At the r2SCAN+rVV10 on rescaled rev-vdW-DF2 geometries level, inward diffusion of F at the Si-terminated Mo3Si(110) surface (1.5 F atoms/nm², from its most stable site up to 2.15 Å deep to that 2.15 to 4.3 Å deep) (remark: not checked against measurements) shows a ZPE-uncorrected overall barrier of 0.57 eV.
At the binary-encounter-Bethe (BEB) theory on Hartree-Fock orbitals with an ωB97M-V threshold level, gaseous NHEt (name: ethylaminyl radical) (remark: not checked against measurements; its ionization threshold is unsure) shows a total electron impact ionisation cross-section at 12 eV of 0.103 Å², a total electron impact ionisation cross-section at 15 eV of 0.603 Å², a total electron impact ionisation cross-section at 20 eV of 2.14 Å², a total electron impact ionisation cross-section at 30 eV of 4.62 Å², a total electron impact ionisation cross-section at 50 eV of 6.85 Å² and a total electron impact ionisation cross-section at 70 eV of 7.42 Å².
At the DD-RSH-CAM level, a P_Zr center in monoclinic ZrO2 (space group P2_1/c) shows a d_NN(P–O) at q = +1 of 1.51 Å, a magnitude of the P displacement from its lattice site for defect charge +1 of 0.70 Å, a d_NN(P–O) at q = -1 of 1.62 Å and a magnitude of the P displacement from its lattice site for defect charge -1 of 0.64 Å.
According to DFT (r2SCAN), Al (space group Fm-3m) (under uniaxial compression along [110], all other stress components relaxed) has an energy increase ΔE over the unstrained state at 0.8% compressive strain of 0.4 meV per atom, an energy increase ΔE over the unstrained state at 2% compressive strain of 2.5 meV per atom, an energy increase ΔE over the unstrained state at 4% compressive strain of 10.9 meV per atom, an energy increase ΔE over the unstrained state at 6% compressive strain of 26.9 meV per atom, an energy increase ΔE over the unstrained state at 8% compressive strain of 52.8 meV per atom and an energy increase ΔE over the unstrained state at 10% compressive strain of 91.6 meV per atom.
According to DFT (PBEsol), Te migration by the vacancy mechanism in diamond cubic Si (space group Fd-3m) (path: the lowest for long-range travel, on Si's site, paired with a vacancy of Si, charge 0) (remark: a change of spin could lower the barrier; the same calculation in r2SCAN missed its lab check) has a minimum eigenvalue of ΔP_ij = P_ij(saddle) − ⟨P_ij(ground state)⟩, averaged over orientations, P being the elastic dipole tensor (positive for expansion) of -9.9 eV, a middle principal value of the elastic dipole difference between the transition state and the orientational average of the ground state, positive for expansion of -4.9 eV and a largest principal value of the saddle-point elastic dipole tensor relative to the orientationally averaged ground-state dipole tensor (positive for lattice expansion) of 0.8 eV.
At the ωB97M-V/SMD//B3LYP-D4 level, the breaking of the Si-O bond in a cluster model of SiO2, SiF3-OSi(OH)3, on reaction with H2SO4 in the aqueous phase (extra explicit H2O: 3, etchant: 1 mol/L, preassociated, mechanism: associative) (remark: this method missed its lab check) shows an electronic energy of the entrance-channel complex relative to the separated-reactant asymptote of -61.2 kJ/mol, an electronic energy of adduct IM1 with respect to the separated reactants of -50.0 kJ/mol, an electronic energy change from the separated reactants to the second transition state, in which a new Si–O bond is formed of -29.3 kJ/mol, an electronic energy of the second reaction intermediate (adduct) measured from the reactants at infinite separation of -45.4 kJ/mol, an electronic energy of the third transition state (hydrogen transfer) with respect to the separated reactants of -28.6 kJ/mol and an electronic energy change from the isolated reactants to intermediate 3 (adduct) of -36.9 kJ/mol.
At the binary-encounter-Bethe (BEB) theory on Hartree-Fock orbitals with an ωB97M-V threshold level, gaseous WPhCl5 (name: pentachloro(phenyl)tungsten) (remark: not checked against measurements; Hartree-Fock's electronic state may differ from DFT's) shows a Maxwell-averaged electron ionisation rate coefficient ⟨σv⟩ at T_e = 2 eV of 7.2e-16 m³/s, a Maxwell-averaged electron ionisation rate coefficient ⟨σv⟩ at T_e = 3 eV of 5.8e-15 m³/s, a Maxwell-averaged electron ionisation rate coefficient ⟨σv⟩ at T_e = 5 eV of 3.9e-14 m³/s and a Maxwell-averaged electron ionisation rate coefficient ⟨σv⟩ at T_e = 10 eV of 2.1e-13 m³/s.
At the rev-vdW-DF2 level, the reaction AlH(CH3)2Br* → AlH(CH3)Br* + CH3* on Al-terminated γ-TiAl(110) (remark: further bonds break past the saddle) shows an Al–C distance in the transition state, breaking bond of 2.61 Å, an imaginary frequency of the transition state (magnitude, rigid slab) of 115 cm-1, a Q_ads^TS (Bader, net) of -1.71 e and an E_ZPE(TS) − E_ZPE(IS) of 0.03 eV.
At the rev-vdW-DF2 level, dissociation of adsorbed Ta(CH3)2Cl2 into Ta(CH3)2Cl* and Cl* on Si-terminated TaSi2(10-12) (remark: this method puts whole depositions too far uphill; the surface itself rearranges) shows a ΔE of reaction with adsorbates at infinite separation of -0.64 eV.
According to HISS, one F atom replacing one O atom in amorphous In-Ga-Zn oxide (In:Ga:Zn atomic ratio 2:1:2) (at an O position whose bonds measured 1.93 and 1.93 Å to Zn and 2.16 and 2.22 Å to In before the defect was created) (remark: a learned potential made the glass; not checked against measurements; one site in one model; includes a lasting rearrangement of the glass) has a transition level ε(+1/-1) measured down from the CBM of -0.68 eV.
At the ωB97M-V/C-PCM//B3LYP-D4 with no outer waters level, the aqueous equilibrium [Bi(H2O)8]³⁺ + C2H2N3⁻ ⇌ [Bi(C2H3N3)(OH)(H2O)4]²⁺ + 3 H2O (ligand, in any protonation state: 1,2,4-triazole) (remark: the same calculation in ωB97M-V/SMD missed its lab check) shows a common logarithm of the equilibrium binding constant at 25 °C of 21.9.
At the r2SCAN+rVV10 level, the reaction Ru(PhEt)(Et-chd) → Ru(Et-chd)* + PhEt* (Ru(PhEt)(Et-chd) = (1-ethyl-1,4-cyclohexadiene)(ethylbenzene)ruthenium) on clean Pt(111) surface (cell footprint 1.07 nm²) (remark: not checked against measurements; its electronic state is in doubt) shows a ΔE, separated reactants → adsorbed products, annealed surface of -3.89 eV.
At the scalar-relativistic MP2 level, a free pair of neutral magnesium and iron atoms (lowest state found, referenced to the free atoms) (remark: not checked against measurements; less sure, as one determinant describes the pair poorly) shows an interaction energy at a separation of 1.2 Å of 23.10 eV.
According to r2SCAN+rVV10, the reaction C4H7O* + H2 → butanal + H* at a full inhibitor layer of butanal (bound by butanal → C4H7O* + ½ H2; 4.0 per nm²) on clean W(110) surface (cell footprint 1.48 nm²) (remark: this method missed its lab check on layers' densities and losses; a lower path may exist; the saddle may be that of another motion) has an activation energy from the adsorbed state of 1.11 eV and an E_TS relative to the separated reactants of 1.06 eV.
According to transition-state theory on rev-vdW-DF2//r2SCAN+rVV10, the reaction SiH3CH3(g) → SiH2CH3* + H* (dissociative adsorption) at the two atoms of one dimer (bare Ge and bare Ge) on otherwise Cl-passivated Ge(001)-2×1 surface (cell cross-section 2.56 nm² parallel to the surface) (remark: r2SCAN+rVV10 missed its lab check on barriers) has a common logarithm of the barrier-crossing frequency per free site, in s⁻¹, from the gas at 1 Torr and 300 °C of 0.9, a common logarithm of the barrier-crossing frequency per free site, in s⁻¹, from the gas at 1 Torr and 400 °C of 1.0, a common logarithm of the barrier-crossing frequency per free site, in s⁻¹, from the gas at 1 Torr and 500 °C of 1.2, a log10[k(300 °C)/s⁻¹], starting from the adsorbed state of 5.3, a log10[k(400 °C)/s⁻¹], starting from the adsorbed state of 6.4 and a log10[k(500 °C)/s⁻¹], starting from the adsorbed state of 7.2.
At the PBE0-D3(BJ)//ωB97X-D3(BJ) level, the entrance-channel complex for gas-phase formation of Nb(SiCl2F)F4 from NbF5 and SiCl2 by insertion (singlet spin state) (remark: not checked against measurements) shows a H − H(separated reactants) at 298 K of -57.0 kJ/mol.
According to r2SCAN-D4//ωB97X-D3(BJ), the gas-phase electron-impact dissociative ionization PH2Br + e⁻ → Br⁺ + PH2 + 2e⁻ (remark: not checked against measurements) has a minimum energy thermochemically required for the reaction at 0 K of 14.51 eV.
At the PBE0-D3(BJ) level, the gas-phase reaction TaCl4I → TaCl3I + Cl shows a d(Ta-Cl) to the leaving ligand in the reactant of 2.311 Å, a total Mayer-Wiberg bond order to the leaving ligand of 0.96, a relaxed bond force constant k_relaxed for the bond that dissociates of 224 N/m, a Bader charge of the leaving ligand in the reactant of -0.55 e and an unrelaxed electronic dissociation energy of 425 kJ/mol.
According to r2SCAN-D4//ωB97X-D3(BJ), the gas-phase dissociation SnCl3(NEtMe) → SnCl3 + NEtMe (remark: not checked against measurements) has a bond cleavage energy at 0 K of 2.19 eV.
At the CCSD(T)//ωB97X-D3(BJ) level, the gas-phase dissociation MoO(OMe)2 → Mo(OMe)2 + O (remark: not checked against measurements; some of this molecule's thresholds have a large triples correction; a ground state's spin is unsure) shows a bond cleavage energy at 0 K of 6.94 eV.
At the harmonic transition-state theory on r2SCAN+rVV10//rev-vdW-DF2 level, the reaction COH* → OH* + C* on Ru(0001) precovered with 9.8 O per nm² (1.02 nm² cell) (remark: the same calculation in rev-vdW-DF2 missed its lab check on clean surfaces' barriers; the barrier may be too high, as the path starts above the reactants' lowest state) shows a log10(k_f/s⁻¹) at 200 °C of -9.7, a log10(k_f/s⁻¹) at 300 °C of -5.7, a log10(k_f/s⁻¹) at 400 °C of -2.9 and a log10 of the reverse rate coefficient in s⁻¹ per surface site at 300 °C, for unit coverages of the reacting species of 2.3.
At the DFT (r2SCAN) level, interstitial H in amorphous InGaZnO4 (168-atom sample no. 2) (remark: a learned potential made the glass; not checked against measurements; the RPA puts such levels lower in energy; the trap may ionise in a larger cell) shows an E_CBM − ε(+1/-1), each charge state in its own ground-state site of -0.90 eV.
According to rev-vdW-DF2, the reaction Rh(MeCp)(chd)(g) + 24 H2O(g) → Rh(s) + 12 CO2(g) + 63/2 H2(g) (chd: 1,3-cyclohexadiene) (remark: this method missed its lab check, putting depositions too far uphill) has a reaction energy (electronic) of 10.72 eV, a reaction free energy at 200 °C with each gas at 1 bar of -4.22 eV, a reaction free energy at 300 °C with each gas at 1 bar of -6.18 eV and a reaction free energy at 400 °C with each gas at 1 bar of -8.23 eV.
At the DFT (r2SCAN) level, a Zn atom (bonded to 4 O; 3.40 Å from the defect) at interstitial H (charge -1; as H on metal; nearest metals Zn at 1.7 Å, In at 2.0 Å, Zn at 2.4 Å, Zn at 3.1 Å and Ga at 3.3 Å) in amorphous In-Ga-Zn oxide (In:Ga:Zn = 1:1:4) (remark: such values missed their lab check; a learned potential made the glass; usually not the lowest form at this charge) shows a ⁶⁷Zn quadrupole coupling constant (C_Q) of 33.0 MHz and an asymmetry η_Q of the quadrupole coupling tensor of 0.10.
According to PBE0-D3(BJ), the gas-phase reaction Ge(Me-amd)2 + H2O → Ge(OH)(Me-amd) + HMe-amd (Me-amd: N,N'-dimethylacetamidinato) has an imaginary frequency of the transition state (absolute value) of 83 cm-1, a d(O-H) of the breaking bond in the transition state of 0.976 Å, a d(Ge-N) of the breaking bond in the transition state of 2.666 Å, a forming N-H bond length in the transition state of 1.883 Å and a forming Ge-O bond length in the transition state of 3.063 Å.
According to DFT (r2SCAN), an O atom (bonded to 3 In and 1 Zn; 2.72 Å from the defect) at interstitial H (charge +1; as a hydroxyl; nearest metals Zn at 2.3 Å, Zn at 2.5 Å, In at 2.5 Å, In at 2.7 Å and In at 2.9 Å) in amorphous mixed oxide of indium, gallium and zinc in the atomic proportions 5:1:6 (remark: not checked against measurements; a learned potential made the glass; without the cell's charged background, about 0.2 eV higher per unit of positive charge; with the core hole its sign may differ) has a ΔE_B(O 1s, initial state) with respect to the pristine-film O average of 0.47 eV and a defect-induced initial-state shift in the O 1s binding energy of the same atom of 0.10 eV.
At the HSE06 on r2SCAN geometries level, the O atom (of those within 4 Å) whose 1s level changes most at interstitial H (charge -1) in indium gallium oxide (amorphous, 3 In per 1 Ga) (remark: such values missed their lab check; a learned potential made the glass; some sites aren't minima in HSE06; some sites include a lasting rearrangement of the glass; most sites probably have a lower form) shows a site-averaged magnitude of C_Q for ¹⁷O (16 sites) of 4.50 MHz, an unsigned ¹⁷O QCC (C_Q), min. over 16 sites of 2.37 MHz, a maximum magnitude of the ¹⁷O quadrupolar coupling constant C_Q over 16 sites of 6.54 MHz, a SD (1σ) of abs(C_Q) for ¹⁷O over 16 sites of 1.40 MHz, an unsigned ¹⁷O QCC (C_Q), avg. of the 5 O(2 In, 1 Ga) sites of 5.32 MHz and a size of the quadrupole coupling C_Q of ¹⁷O (mean over the 3 sites where it's bonded to 3 In) of 5.28 MHz.
At the r2SCAN+rVV10 level, wurtzite-structure AlN with 6.25% cation-site occupancy by zirconium and 2.08% charge-compensating metal-site vacancies ((0001) film, ε_xx = ε_yy = +3%, single SQS cell (Al44Zr3N48)) shows a mean net Bader charge of Al of 2.50 e, a mean net Bader charge of Zr of 2.34 e and a mean net Bader charge of N of -2.43 e.
At the ωB97X-D3(BJ) level, gaseous SeMe(SiH3)⁻ (doublet, in loosely held pieces, anion of: methyl(silyl)selenium) shows a Hirshfeld charge on Se of -0.62 e and a Hirshfeld atomic spin population of selenium of 0.07.
At the r2SCAN with spin–orbit coupling level, ZrB12 (space group Fm-3m) (r2SCAN structure) shows an areal ballistic conductance for transport normal to the (001) plane of 0.505 ×10¹⁵ S/m², an areal ballistic conductance for transport normal to the (110) plane of 0.578 ×10¹⁵ S/m² and an areal ballistic conductance for transport normal to the (111) plane of 0.598 ×10¹⁵ S/m².
At the DFT (LDA) level, tetragonal (P42/nmc) ZrO2 with Sr on 6.25% of the cation sites and compensating vacancies on 3.12% of the O sites (clamped to the polar phase's (111) plane at -2% biaxial strain, in its own lowest orientation, one quasi-random Zr30Sr2O62 cell) (remark: not checked against measurements) shows an average high-frequency dielectric constant ε_∞ of 5.44.
At the hybrid DFT (HSE06) level, O vacancy with added S near the amorphous Al2O3/amorphous InGaZnO4 interface (2.0 Å deep in a-Al2O3, measured from interface 1) (remark: one site in one model; a lower structure may be missing; not checked against measurements) shows a passivation reaction energy (negative if exothermic) exchanging atoms with orthorhombic S8 (Fermi level at mid-gap of amorphous InGaZnO4) of 0.31 eV and an energy of the passivation reaction with H2S that releases H2 (negative = exothermic), E_F at midgap of amorphous InGaZnO4 of 0.74 eV.